Calculated properties

crystal & symmetry & case & functional & remark & result \\
\hline
fluorinated anatase TiO2(101), with 5.2 terminal F and 5.2 bridging F per nm² & - & etch step *TiF2 + HCl(g) → *TiF2-Cl + H (on 1 O) (HCl splitting its H-Cl bond), 1.16 nm² cell & r2SCAN+rVV10 & not checked against measurements & adsorption energy of the pre-reaction complex (negative if exothermic) -0.20 eV; product energy relative to the separated reactants 1.04 eV; energy change for the same dissociation from isolated reactants to the lowest-energy product found, in any bonding arrangement 0.72 eV \\
pristine p(2×2)-reconstructed Ge(100) with buckled dimers & - & S atom (bonded to H and C, and to Ge of the surface) of intact adsorbed BuSH, at a coverage of 0.78/nm² & PBEsol ΔSCF on r2SCAN+rVV10 geometries & its lab check passed, but had no case like this; less sure, as electrons probably drifted into a level that the hole pulls down & S 2p3/2 binding energy (referenced to the vacuum level of the adsorbate-free surface, calibrated to one measured line) 168.86 eV \\
wurtzite AlN & P63mc & Hf on Al's site next to Hf on Al's site, charge +1, spin 1/2, about Cs symmetry & DD-PBE0 on HSE06 geometries & - & net spin magnetization summed over all Al sites 0.15 electrons; net spin magnetization summed over all Hf sites 0.55 electrons; net spin magnetization summed over all N sites 0.30 electrons \\
Al7 N8 Sc1 & #8 & Pt$_\text{Al}$, ordered alloy, Wyckoff position 2a, coordinated by 4 N at an average distance of 1.91 Å & DD-RSH-CAM & spin-orbit coupling matters here, and is left out; less sure for a partly filled d or f shell & (2+/+) CTL above the VBM 1.24 eV; (2+/+) CTL below the CBM 4.77 eV; (+/0) CTL above the VBM 2.17 eV; (+/0) CTL below the CBM 3.84 eV; (0/−) CTL above the VBM 3.09 eV; (0/−) CTL below the CBM 2.92 eV \\
aqueous cleavage of the Ge-Si bond of Ge(OH)2-Si on an edge of a ten-atom cage cut from silicon and capped with H, as on a (100) face, with Si elsewhere (a cluster model of SiGe) by HF & - & 3 further explicit waters, etchant at 1 mol/L, a second alternative to the lowest path found, direct path with no adduct & PBE0-D3(BJ)/SMD//B3LYP-D4 & this method missed its lab check; ωB97M-V's barriers for Ge and SiGe are far above those from measured etch rates & Gibbs free energy barrier at 25 °C (largest rise from the reactants or any preceding minimum) 135.2 kJ mol⁻¹ \\
amorphous In-Zn-O with In:Zn = 5:1 & - & In atom (bonded to 6 O; 3.83 Å from the defect) at interstitial H (charge -1; as H on metal; nearest metals In at 1.8 Å, In at 2.3 Å, In at 2.4 Å, In at 3.6 Å and In at 3.7 Å) & DFT-r2SCAN & not checked against measurements; a learned potential made the glass; usually not the lowest form at this charge; includes a lasting rearrangement of the glass; without the cell's charged background, about 0.2 eV higher per unit of positive charge; with the core hole its sign may differ & initial-state In 1s binding energy relative to the average for indium in the defect-free film -0.24 eV; initial-state contribution to the In 1s binding energy shift, referenced to the same atom with no defect present 0.05 eV \\
α-quartz silicon dioxide & #154 & F$_\text{O}$–V$_\text{O}$, net magnetization 0 μB (q = +1), 1 μB (q = 0) & r2SCAN + one-dimensional multiphonon theory with HSE06 coupling & one vibration describes it poorly; the carrier changes its orbital on the way; such values missed their lab check badly, and real capture can be far faster & σ$_{p}$(T = 300 K) for direct multiphonon capture of a hole at a defect of charge 0 9.8e-21 cm² \\
near-interface Al_Hf in an a-HfO$_{2}$/a-InGaZn$_{4}$O$_{7}$ stack & - & 1.0 Å from interface 1 in a-HfO$_{2}$, coordinated by 5 O & DFT-HSE06 & one site in one model; a metastable level; this method missed its lab check & Fermi level above the amorphous InGaZn$_{4}$O$_{7}$ VBM at which charge states 0 and -1 have equal formation energy 1.04 eV; (0/-1) charge transition level below the CBM of amorphous InGaZn$_{4}$O$_{7}$ 1.44 eV; Fermi level above the amorphous HfO$_{2}$ VBM at which charge states 0 and -1 have equal formation energy 0.77 eV; (0/-1) charge transition level below the CBM of amorphous HfO$_{2}$ 4.78 eV \\
amorphous In-Ga-Zn oxide (In:Ga:Zn = 1:2:1) & - & O atom (bonded to 1 Ga and 2 Zn; 2.84 Å from the defect) at interstitial H (charge +1; as a hydroxyl; nearest metals Ga at 2.5 Å, Zn at 2.5 Å, Zn at 2.6 Å, In at 2.8 Å and Ga at 3.0 Å) & HSE06 on r2SCAN geometries & such values missed their lab check; a learned potential made the glass & ¹⁷O quadrupole coupling constant (C_Q) 5.42 MHz \\
C-doped SrZrO$_{3}$ perovskite (1 C replacing Zr per 8 f.u.) & - & relaxed to zero stress, space group P1, pseudocubic a ≤ b ≤ c, monodomain at 0 K, strain clamped & DFT-PBEsol & the same calculation in r2SCAN+rVV10 missed its lab check & mean static relative permittivity 29.1; static dielectric tensor component ε$_{aa}$ 27.8; static κ along the b axis 29.5; static relative permittivity along the c axis 29.9 \\
(Sr, Hf) co-substituted perovskite BaTiO$_{3}$ (1 Sr on Ba sites and 1 Hf on Ti sites per 8 formula units) & - & one quasi-random structure, cell and atomic positions fully optimized & r2SCAN+rVV10 & not checked against measurements & ΔE vs. 0.875 BaTiO$_{3}$ (perovskite) + 0.125 SrHfO$_{3}$ (perovskite) -6.5 meV per formula unit \\
RhSi & Pnma & Os migration by the vacancy mechanism, on Rh's site, paired with a vacancy of Rh, axes b < a < c & DFT-r2SCAN & this method missed its lab check & activation energy of diffusion at a fixed vacancy concentration 3.09 eV \\
polar orthorhombic (Pca21) Hf0.5Zr0.5O2 with Sc on 9.38% of the cation sites and P on 9.38% of the cation sites & - & stress-free, one quasi-random Hf13Zr13Sc3P3O64 cell & r2SCAN+rVV10 & - & unit-cell volume per cation site 33.49 Å^3; d$_{polar}$, anion average, referenced to fluorite sites 0.215 Å \\
gas-phase ligand exchange Rh(EtCp)(chd) + Al(CH3)3 → Rh(CH3)(chd) + Al(EtCp)(CH3)2 & - & chd: 1,3-cyclohexadiene & ωB97M-V//ωB97X-D3(BJ) & - & κ$_{Eck}$ at 100 °C for the highest-lying TS 1; κ$_{Eck}$ at 200 °C for the highest-lying TS 1; κ$_{Eck}$ at 300 °C for the highest-lying TS 1; κ$_{Eck}$ at 400 °C for the highest-lying TS 1 \\
rhombohedral LaAlO3 & R-3c & vacancy of O, net spin 1 μB at charge +1 and 0 μB at charge 0 & DD-r2SCAN & such values missed their lab check & energy released on relaxing charge state +1 from the equilibrium geometry of charge state 0 to its own 1.09 eV; Huang–Rhys factor in charge state +1, starting from the geometry of charge state 0 23; effective phonon energy at charge +1, +1/0 configuration coordinate 40 meV; energy released on relaxing charge state 0 from the equilibrium geometry of charge state +1 to its own 1.03 eV; Huang–Rhys factor in charge state 0, starting from the geometry of charge state +1 22; effective phonon energy at charge 0, +1/0 configuration coordinate 40 meV \\
bimolecular gas-phase exchange Rh(CH$_{2}$CHCH$_{2}$)$_{3}$ + TiCl$_{4}$ → Rh(CH$_{2}$CHCH$_{2}$)$_{2}$Cl + Ti(CH$_{2}$CHCH$_{2}$)Cl$_{3}$ & - & - & r2SCAN-D4//ωB97X-D3(BJ) & not checked against measurements; part of the path wasn't followed, so the barrier may be higher; a lower saddle may exist & singlet TS enthalpy at 298 K with respect to the isolated reactants (step 2 of 2) 62.1 kJ mol⁻¹ \\
ferroelectric orthorhombic hafnia & - & Al$_\text{Hf}$–Sc$_\text{Hf}$, charge -1, spin 1/2, about C1 symmetry, nucleus: Hf with 7 O at 2.06 to 2.33 Å, 3.61 Å from the atom with the most spin & DFT-HSE06 & this charge is never the stable one; the electron may be partly the host's own & integrated spin magnetization in the atom's Voronoi volume -0.001 electrons; atomic d spin population ρ$_{d}$ (PAW sphere) -0.001 electrons \\
zinc-blende gallium(III) phosphide & - & Mg$_\text{Ga}$–Zn$_\text{Ga}$, charge -1, spin 1/2, about Cs symmetry, nucleus: P with 2 Ga at 2.32 Å, 1 Zn at 2.36 Å and 1 Mg at 2.52 Å, with the most spin & PBEsol on HSE06 geometries & probably depends on the cell's size & integrated spin magnetization in the atom's Voronoi volume 0.182 electrons \\
GaN(0001) carrying 3 Cl per 4 outermost Ga & - & one impact of a neutral 35 eV Ar atom, along the surface normal, aimed 0.1 Å off the outermost atom (Cl), line of flight 0.13 Å from Cl located 2.1 Å above the top and 0.40 Å from Ga at the top, substrate at 0 K, at maximum projectile force & DFT-r2SCAN & not checked against measurements; one trajectory, not a mean & potential energy V (zero for the slab at rest with the projectile far away) 18.65 eV \\
clean Pt(111) & - & ordered monolayer of the carboxylic acid C12H24O2 (R-COOH → RCOO* + ½ H2, R = undecyl), coverage 5 molecules nm⁻², 1 per surface cell & rev-vdW-DF2 & this kind of calculation missed its lab check & film thickness from the topmost atom of the uncoated substrate to the topmost atom of the monolayer, ignoring hydrogen 14.9 Å \\
reaction AlCpI* → Al(Cp)* + I* on Al/Ir-terminated IrAl(110) & - & - & harmonic transition-state theory on rev-vdW-DF2 & this method missed its lab check on barriers; an adsorbate's ring lies on the surface, and has nearly left its metal; the saddle has no imaginary mode on a rigid slab; close to its periodic image, so may depend on the cell's size & log10(k$_{f}$/s⁻¹) at 200 °C 5.7; log10(k$_{f}$/s⁻¹) at 300 °C 6.8; log10(k$_{f}$/s⁻¹) at 400 °C 7.6 \\
oxidation of the Ge–Si bond in GeH(SiH$_{3}$)$_{2}$-SiH$_{3}$ (a cluster model of SiGe) by aqueous H$_{2}$O$_{2}$ in the presence of HCl & - & +3 explicit H2O, [preassociated etchant] = 1 M, one-step oxidation & ωB97M-V/C-PCM//B3LYP-D4 & this method missed its lab check; the change with temperature is unreliable; another saddle is lower in this method; ωB97M-V's barriers for Ge and SiGe are far above those from measured etch rates & log10 k (Eyring, per bond, k in s⁻¹, 80 °C, 1 M preassociated etchant) -11.1 \\
wurtzite beryllia & - & Sr$_\text{Be}$ & r2SCAN with HSE06 band edges + a polaron self-interaction correction & the carriers may be the host's own; the host's gap may be too narrow & (+/0) CTL above the VBM 1.50 eV; (+/0) CTL below the CBM 8.06 eV \\
elementary step SiHOC(CH$_{3}$)(CHC(CH$_{3}$)(O))* → SiOC(CH$_{3}$)(CHC(CH$_{3}$)(O))* + H* over the Ru(10$\bar{1}$1) slab & - & - & harmonic transition-state theory on optB88-vdW//rev-vdW-DF2 & the same calculation in rev-vdW-DF2 missed its lab check on barriers; the saddle is mainly another motion than the bond's breaking & log10(k$_{f}$/s⁻¹) at 200 °C 12.1; log10(k$_{f}$/s⁻¹) at 300 °C 12.3; log10(k$_{f}$/s⁻¹) at 400 °C 12.4; log10 k$_{b}$ (s⁻¹ per site, unit coverages) at 300 °C 7.3 \\
β-Si3N4(0001) with 6.0 OH and 6.0 NH per nm² & - & ordered monolayer of the silanetriol C11H27NO3Si (O-H* + R-Si(OH)3 → O-Si(OH)2R* + H2O, R = 11-aminoundecyl), 2 molecules per nm², 1 per cell & rev-vdW-DF2 & this kind of calculation missed its lab check; such tilts were far too large; the silanes aren't cross-linked & tail tilt angle θ from the surface normal 70 degrees \\
ZnTe (space group F-43m) doped with 5.6×10²⁰ cm⁻³ Na occupying 3.12% of the Zn sublattice & - & neutral dopants in a periodic supercell, lattice constants fixed at the undoped r2SCAN+rVV10 values, without SOC & DFT-r2SCAN & the same calculation in HSE06 missed its lab check & BM shift (undoped host, RBA, same hole density p) 0.290 eV; rigid-band m*$_{opt}$ of the dopant-free host at matched hole concentration 0.522 m_0; unscreened plasmon energy of the undoped host at matched hole density in the rigid-band approximation (RBA) 1.21 eV \\
gaseous HfF4(py) & - & name: tetrafluoro(pyridine)hafnium & G0W0@ωB97X-D3(BJ)//ωB97X-D3(BJ) & not checked against measurements & binding energy of occupied level 13, counted from the highest, with levels of like energy grouped 17.2 eV; binding energy of occupied level 14, counted from the highest, with levels of like energy grouped 17.3 eV; binding energy of occupied level 15, counted from the highest, with levels of like energy grouped 18.9 eV; binding energy of occupied level 16, counted from the highest, with levels of like energy grouped 21.7 eV; binding energy of occupied level 17, counted from the highest, with levels of like energy grouped 25.3 eV; binding energy of occupied level 18, counted from the highest, with levels of like energy grouped 26.3 eV \\
otherwise H-passivated (110) surface of Si & - & band of the umbrella of GeH3 bonded to Ge (one mode per cell) at the reacting site after the step Ge2H6(g) → Ge2H5* + H* (at two bonded surface atoms (bare Si and bare Si)), computational cell 1.3 nm² in area & DFT-PBEsol & the product may have lower forms & wave number (harmonic) 746 cm-1 \\
Nb diffusion along the Σ17 (530)[001] symmetric tilt grain boundary in bcc Mo & - & - & DFT-r2SCAN & this method missed its lab check & E$_{seg}$ relative to the most stable bulk Mo site (negative = bound) -0.21 eV \\
HZO & #7 & Mg$_\text{Hf}$–V$_\text{O}$, ordered alloy, lowest-energy configuration for each charge state & DFT-HSE06 & not checked against measurements & V$_{rel}$ (q = 0) 0.3 Å^3; dE_f/dε for biaxial strain in the (001) plane, tension positive, q = 0 56 meV/%; strain derivative of the defect formation energy under uniaxial tension along [100], charge state 0 32 meV/% \\
short-circuited MoN/wz-ZnO/MoN heterostructure (N-terminated electrodes, all layers (0001)-oriented) & - & 8-cation-layer film, MoN electrodes (NiAs structure) strained to the film's lattice, monodomain, sharp interfaces & r2SCAN+rVV10 & the same calculation in HSE06 missed its lab check; an electrode reconstructed; carriers spilled into the film in r2SCAN+rVV10, so barriers and fields reflect a pinned band edge, not the interface & electron Schottky barrier height with polarization pointing away from the interface 1.41 eV; E$_{C}$ − E$_{F}$ at the interface that the polarisation points towards 0.91 eV; hole injection barrier at the electrode from which the polarization points away -0.22 eV; hole Schottky barrier height with polarization pointing toward the interface 0.28 eV \\
sapphire (aluminum oxide) & - & Ta$_\text{i}$, charge +2, spin 1/2, about Ci symmetry, nucleus: O with 4 Al at 1.88 to 2.21 Å and 1 Ta at 2.08 Å, 2.08 Å from the atom with the most spin, mean of 2 alike & PBEsol on HSE06 geometries & this charge is never the stable one & ¹⁷O hyperfine coupling (A$_{xx}$ + A$_{yy}$ + A$_{zz}$)/3 2.91 MHz; anisotropic part b of the ¹⁷O hyperfine interaction (A∥ = a$_{iso}$ + 2b) -3.70 MHz; oxygen-17 quadrupole coupling constant (QCC) -1.17 MHz; integrated spin magnetization in the atom's Voronoi volume 0.035 electrons \\